Task: estimate the PET-MAD-S 1.6+D3(BJ) (machine-learned potential) result for a two-dimensional crystal of trigonal GeSSe (P3m1) (1 layer thick).
Answer: cleavage energy 0.35 J/m²